{"formula": "isolated neutral Kr–Pt diatomic system", "case": "lowest state found, head-on (180° c.m. scattering), c.m. energies", "xc": "scalar-relativistic CCSD(T)", "remark": "not checked against measurements; lacks spin-orbit coupling, which matters here", "r_min(E = 1 eV) [Å]": 2.025, "r_min(E = 3 eV) [Å]": 1.878, "r_min(E = 10 eV) [Å]": 1.669, "r_min(E = 30 eV) [Å]": 1.444, "r_min(E = 100 eV) [Å]": 1.180}
{"formula": "diamond cubic silicon", "sg": "Fd-3m", "case": "B_Si-C_i, charge 0, spin 1/2, about C2v symmetry, nucleus: Si with 4 Si at 2.35 to 2.36 Å, 5.41 Å from the atom with the most spin, mean of 4 alike", "xc": "PBEsol on HSE06 geometries", "remark": "the isotropic part lacks core polarization", "²⁹Si a_iso [MHz]": -14.0, "A_dip(²⁹Si) (A∥ = A_iso + 2A_dip) [MHz]": -0.94}
{"formula": "tungsten", "sg": "Im-3m", "case": "biaxial tension, εxx = εyy, σzz = 0, z ⊥ (110)", "xc": "DFT-r2SCAN", "remark": "past the first instability in r2SCAN", "minimum phonon frequency over q-points commensurate with a small supercell at a biaxial strain of 10% (excluding acoustic modes at Γ, imaginary given as negative) [THz]": 1.48}
{"formula": "clean (100) surface of TiN", "case": "HfCl4 adsorbed on a full inhibitor layer of acetylacetone (enol) (bound by Hacac → C5H7O2* + ½ H2; 3.4 per nm²), less one molecule per cell,, in-plane cell area 1.78 nm²", "xc": "r2SCAN+rVV10", "remark": "not checked against measurements; it binds more strongly between the inhibitors", "molecular E_ads, negative for exothermic adsorption [eV]": -0.37}
{"formula": "rutile SnO2", "sg": "P42/mnm", "case": "interstitial H, with the pure elements as reservoirs", "xc": "r2SCAN with HSE06 band edges", "remark": "not checked against measurements", "defect formation energy at mid-gap [eV]": -1.21, "q minimizing the formation energy E_f(q) at EF = Eg/2 above the VBM [e]": 1}
{"formula": "clean β-Ga2O3(010) slab", "case": "surface Ga atom (bonded to 5 O; 1.7 Å below the adsorbate-free surface's top heavy atom) beside the adsorbed product of the step HfCl4 → HfCl3* + Cl*, adsorbate coverage of 0.73 per nm²", "xc": "PBEsol ΔSCF on r2SCAN+rVV10 geometries", "remark": "its lab check passed, but had no case like this; the surface is metastable, as it has a lower form; the product may have lower forms", "binding energy offset of the gallium 2p3/2 photoemission peak from the substrate's own peak [eV]": 0.75}
{"formula": "t-phase ZrO2 (P42/nmc) with 18.8% Nd (cation-site basis) and 4.69% compensating O vacancies (O-site basis)", "case": "σ = 0, single SQS configuration, Zr26Nd6O61", "xc": "r2SCAN+rVV10", "remark": "not checked against measurements; the tetragonal cell is distorted, and is tetragonal only on average; nearer to cubic than to tetragonal; 4f levels left out", "calculated band-gap energy (counting any defect levels) [eV]": 4.12}
{"formula": "amorphous WO3 slab with a surface OH density of 4.1 per nm², modeling the native oxide on tungsten", "case": "reaction MoO2Cl2 → MoO2Cl* + Cl*, 1.46 nm² supercell, gas pressure 10 Pa", "xc": "transition-state theory on ωB97M-V//r2SCAN+rVV10", "remark": "r2SCAN+rVV10 missed its lab check on sticking probabilities; one patch of a glass that a learned potential made; the product can fall back, so it assumes a further step that takes 1 s; the saddle may be that of another motion; with estimated vibrations", "log₁₀ of the net reaction rate per surface site (s⁻¹) at 150 °C, side reactions ignored": -7.6, "log₁₀ of the net reaction rate per surface site (s⁻¹) at 250 °C, side reactions ignored": -8.8, "log₁₀ of the net reaction rate per surface site (s⁻¹) at 350 °C, side reactions ignored": -9.6, "log₁₀ of the net reaction rate per surface site (s⁻¹) at 450 °C, side reactions ignored": -10.2}
{"formula": "precursor complex for gas-phase formation of MoO(OH)2I2 by addition of MoO2I2 and H2O", "case": "singlet spin state", "xc": "ωB97M-V//ωB97X-D3(BJ)", "remark": "not checked against measurements", "enthalpy relative to the separated reactants at 298 K [kJ mol⁻¹]": -35.4}
{"formula": "IGZO", "sg": "P2/m", "case": "point defect Li_Zn, Ga and Zn ordered in rows, charge 0, spin 1/2, about C1 symmetry, nucleus: Zn with 4 O at 1.97 to 2.03 Å, 2.03 Å from the atom with the most spin", "xc": "DFT-HSE06", "remark": "the isotropic part lacks core polarization", "⁶⁷Zn HFC tensor eigenvalue of least magnitude [MHz]": -13.0, "zinc-67 hyperfine interaction along the principal axis of intermediate coupling strength [MHz]": -13.3, "principal component of A(⁶⁷Zn) with the largest absolute value [MHz]": -15.4}
{"formula": "silicon dioxide", "case": "knocked-on oxygen atom, alpha-quartz lattice, 180-atom simulation box at 0 K, single 35.7 eV recoil event along [-0.37 -0.63 1 -0.83] from a site 2-fold coordinated by Si, 23° off head-on with a bonded neighbor, Si atom 1.5 Å along and 0.6 Å off the launch line", "xc": "HSE06 on r2SCAN geometries", "remark": "not checked against measurements", "excess energy of the relaxed damaged cell over the undamaged cell [eV]": 5.41}
{"formula": "thermal ALD of Al3Sc on Al/Sc-terminated Al3Sc(111) from Sc(N(CH3)2)3, then Al(CH3)3, then H2", "case": "doses: 10 Pa for 2 s then 100 Pa for 10 s then 100 Pa for 10 s, with 5 s purges", "xc": "a mean-field microkinetic model on optB88-vdW//rev-vdW-DF2 (worse than guessing on published processes)", "remark": "this model missed its lab check; growth from the precursor alone may be false; the model has no sink for the precursor's carbon, so any that stays limits growth; saturation is unsure, as dense layers rebuild the surface; no growth of Al3Sc, with solid ScN favoured; that may be false, as this functional puts deposition too far uphill", "net Al loading per cycle at T = 100 °C [atoms/nm²]": 0.00, "net Sc loading per cycle at T = 100 °C [atoms/nm²]": 0.00, "net Al loading per cycle at T = 200 °C [atoms/nm²]": 0.00, "net Sc loading per cycle at T = 200 °C [atoms/nm²]": 0.00}
{"formula": "adsorbed Al(Me-amd)I2 on NiAl(110) with Al/Ni termination", "case": "Me-amd: N,N'-dimethylacetamidinate", "xc": "rev-vdW-DF2", "remark": "some starts fell apart, so it may be short-lived", "shortest interfacial Al–Ni bond, adsorbate Al to surface Ni [Å]": 2.34, "shortest Al(adsorbate)–Al(surface) bond length [Å]": 2.82, "shortest interfacial N–Al bond, adsorbate N to surface Al [Å]": 2.02, "shortest interfacial I–Al bond, adsorbate I to surface Al [Å]": 3.10, "longest C-N bond length in the adsorbate [Å]": 1.48, "d_C–C of the adsorbed species [Å]": 1.50}
{"formula": "α-ThSi2-type lanthanum disilicide", "case": "r2SCAN lattice parameters and atomic positions", "xc": "HSE06 + Boltzmann transport with a constant mean free path", "remark": "the same calculation in r2SCAN missed its lab check", "295 K ordinary Hall coeff. (low field, B along a, − for electrons, + for holes) [×10⁻¹⁰ m³/C]": -2.40, "ordinary part of the weak-field Hall coefficient at 295 K for H//c (RH < 0 if electron-like) [×10⁻¹⁰ m³/C]": 2.15, "direction-averaged ordinary low-field Hall coefficient RH at 295 K (negative for electrons) [×10⁻¹⁰ m³/C]": -0.885}
{"formula": "[VO(OH)3](aq) + C2H5NO2(aq) = [VO2(C2H4NO2)(H2O)](aq) + H2O", "case": "ligand, in any protonation state: glycinate", "xc": "DLPNO-CCSD(T)/CBS//B3LYP-D4 plus ωB97M-V/SMD solvation with no outer waters", "remark": "not checked against measurements, and ωB97M-V/SMD's mean absolute error on binding constants is 8.1 log units; a large T1 diagnostic", "log Keq at 25 °C": 8.3}
{"formula": "HO2⁻-induced Si–O scission in Si(OSiH3)2(OH)-OSiH3 (a cluster mimicking SiO2) in aqueous medium via a pathway that preserves the reagent's O–O bond", "case": "3 additional explicit water molecules, 1 M etchant, associative mechanism", "xc": "r2SCAN-D4/SMD//B3LYP-D4", "remark": "this method missed its lab check; the change with temperature is unreliable", "log10 of the per-bond transition state theory rate in s⁻¹ at 80 °C in 1 M etchant": 3.3}
{"formula": "Nb3Be2", "sg": "P4/mbm", "xc": "r2SCAN + Boltzmann transport", "remark": "this method missed its lab check; the mean free path is too short for Boltzmann transport to be reliable", "electron-phonon resistivity at 373 K along [100] [uOhm cm]": 62.8, "c-axis phonon-limited resistivity at 373 K [uOhm cm]": 37.7, "direction-averaged phonon-limited resistivity at 373 K [uOhm cm]": 51.4}
{"formula": "amorphous ternary oxide containing indium and zinc in a mole ratio of 1 to 2", "case": "In atom (bonded to 5 O; 2.43 Å from the defect) at interstitial H (charge -1; as a hydroxyl; nearest metals Zn at 2.4 Å, In at 2.4 Å, In at 2.8 Å, Zn at 3.0 Å and In at 3.0 Å)", "xc": "HSE06 on r2SCAN geometries", "remark": "such values missed their lab check, which had only other elements; a learned potential made the glass; it may ionize in a larger cell; metals trap two of the electrons, and in HSE06 such forms are almost never as stable as charge +1", "QCC C_Q for In-115 [MHz]": 244}
{"formula": "amorphous In-Ga-Zn oxide (In:Ga:Zn = 1:1:4)", "case": "O atom (bonded to 2 In and 2 Zn; 3.98 Å from the defect) at interstitial H (charge -1; as H on metal; nearest metals Ga at 1.6 Å, Zn at 2.6 Å, Zn at 2.9 Å, Zn at 3.0 Å and Zn at 3.0 Å)", "xc": "DFT-r2SCAN", "remark": "such values missed their lab check; a learned potential made the glass; usually not the lowest form at this charge", "NQCC C_Q for ¹⁷O [MHz]": -3.70, "quadrupolar asymmetry parameter ηQ": 0.54}
{"formula": "La- and Nb-codoped o-Hf0.5Zr0.5O2 (Pca2₁), La at 12.5% and Nb at 12.5% of the cation sublattice", "case": "σ = 0, single SQS configuration, Hf12Zr12La4Nb4O64", "xc": "r2SCAN+rVV10", "average effective coordination number of La": 6.8, "average length of bonds to La [Å]": 2.375, "average effective coordination number of Hf": 6.6, "average length of bonds to Hf [Å]": 2.136, "average effective coordination number of Zr": 6.6, "average length of bonds to Zr [Å]": 2.149}
{"formula": "SrTiO3 (perovskite, 8 f.u. cell, 2 Hf in place of Ti)", "case": "single SQS, fully relaxed, space group Cc, pseudocubic a ≤ b ≤ c", "xc": "PBEsol on r2SCAN+rVV10 geometries", "remark": "not checked against measurements; functionals give different space groups", "a-axis Born effective charge averaged over the Ti atoms [e]": 6.66, "⟨Z*bb⟩ of Ti [e]": 6.66, "mean cc component of the Born effective charge tensor of Ti [e]": 6.18, "a-axis Born effective charge averaged over the O atoms [e]": -3.06, "⟨Z*bb⟩ of O [e]": -3.06, "mean cc component of the Born effective charge tensor of O [e]": -2.87}
{"formula": "amorphous Al2O3 with 7.2 OH per 100 Å² of surface", "case": "imidazole adsorbed, 1.11 nm² supercell, gas pressure 10 Pa", "xc": "transition-state theory on r2SCAN+rVV10", "remark": "not checked against measurements; one patch of a glass that a learned potential made; the slab has a lower form", "log₁₀ of the equilibrium fractional surface coverage of the undissociated molecule at 250 °C, reactions excluded": -0.1}
{"formula": "P63mc phase of GaN incorporating 2.7×10²¹ Zn atoms per cm³ in place of 6.25% of its Ga atoms", "case": "periodic dopants in charge state q = 0, undoped lattice parameters from r2SCAN, w/o SOC", "xc": "TASK on r2SCAN geometries", "remark": "not checked against measurements", "Zn contribution to the conduction band minimum [%]": 1.3, "difference in conduction band edge energy between spin channels (minority minus majority) [eV]": 0.014}
{"formula": "amorphous ternary oxide containing indium and gallium in a mole ratio of 1 to 5", "case": "O atom (bonded to 3 Ga; 3.67 Å from the defect) at an O vacancy holding one H (charge -1; as H on metal; the missing O was bonded to 3 Ga; nearest metals Ga at 1.8 Å, Ga at 1.9 Å, Ga at 2.2 Å, Ga at 3.3 Å and Ga at 3.9 Å)", "xc": "DFT-r2SCAN", "remark": "not checked against measurements; a learned potential made the glass; metals trap two of the electrons, and in HSE06 such forms are almost never as stable as charge +1; without the cell's charged background, about 0.2 eV higher per unit of positive charge; with the core hole its sign may differ", "O 1s binding energy shift without final-state effects, relative to the O average in the defect-free film [eV]": 0.98, "initial-state ΔBE(O 1s) vs. the same atom without the defect [eV]": -0.03}
{"formula": "gas-phase dissociative electron attachment e⁻ + Ga(NHMe)3 → Ga(NHMe)2⁻ + NHMe", "xc": "r2SCAN-D4//ωB97X-D3(BJ)", "remark": "not checked against measurements", "0 K thermochemical threshold energy [eV]": 1.71}
{"formula": "5-layer stack of WS2 in AbA CaC AbA BcB CbC stacking", "case": "stacking sequence read from the bottom up, capital letters denote anions", "xc": "rev-vdW-DF2", "remark": "not checked against measurements", "vacuum-aligned VBM (upper-side vacuum) [eV]": -5.405, "E_CBM − E_vac (top side) [eV]": -4.342}
{"formula": "bare RuAl (110) substrate", "case": "Si atom (in CH3Si; bonded to C, and to 2 Ru and Al of the surface) of reacted SiMeCl3 (split into CH3Si (on Al and Ru) and 3 × Cl (on Al and Ru)), adsorbate coverage of 1.00 per nm²", "xc": "r2SCAN on r2SCAN+rVV10 geometries", "remark": "other products may be lower", "Bader charge on Si in the ground state [e]": 1.33, "q_Bader(Si) with the core hole (hole charge included) [e]": 0.16, "adsorbate's uptake of Bader electrons in response to core ionisation (overstates the charge transfer)": 1.82}
{"formula": "gas-phase reaction GeMe3(OMe) → GeHMe3 + HCHO", "xc": "CCSD(T)//PBE0-D3(BJ)", "remark": "not checked against measurements", "one-step enthalpic barrier at 298 K [kJ mol⁻¹]": 274.1}
{"formula": "gas-phase reaction Sn(SiCl3)Cl3 → SnCl3 + SiCl3", "xc": "ωB97M-V//PBE0-D3(BJ)", "enthalpy of bond dissociation at 298 K [kJ mol⁻¹]": 253.6, "ΔGr at 298 K and 1 bar [kJ mol⁻¹]": 199, "ΔGr at 500 K and 1 bar [kJ mol⁻¹]": 159, "ΔGr at 700 K and 1 bar [kJ mol⁻¹]": 119}
{"formula": "gas-phase reaction ZnH(iPr) → ZnH2 + propene", "xc": "transition-state theory on ωB97M-V//PBE0-D3(BJ)", "remark": "not checked against measurements", "log10 k_uni (s⁻¹) in the high-pressure limit at 200 °C": -7.3, "log10 k_uni (s⁻¹) in the high-pressure limit at 300 °C": -3.7, "log10 k_uni (s⁻¹) in the high-pressure limit at 400 °C": -1.1}
{"formula": "w-aluminum nitride", "case": "point defect Fe_i, charge q = 0, 2S = 2, n_def = 1×10²⁰ cm⁻³", "xc": "r2SCAN + T-matrix and Boltzmann transport", "remark": "this method missed its lab check; leaves out scattering by the defect's spin or reorientation", "average rate of phonon scattering by defects at 2 THz [ns⁻¹]": 1.0, "average rate of phonon scattering by defects at 3 THz [ns⁻¹]": 10, "average rate of phonon scattering by defects at 4 THz [ns⁻¹]": 170, "average rate of phonon scattering by defects at 6 THz [ns⁻¹]": 170, "average rate of phonon scattering by defects at 8 THz [ns⁻¹]": 120, "average rate of phonon scattering by defects at 12 THz [ns⁻¹]": 94}
{"formula": "gaseous PCl2Br", "case": "name: bromodichlorophosphine", "xc": "ωB97X-D3(BJ)", "centre-to-ligand P–Cl distance [Å]": 2.039, "R_P–Br [Å]": 2.209, "∠Br–P–Cl [°]": 100, "Cl–P–Cl interatomic angle [°]": 100}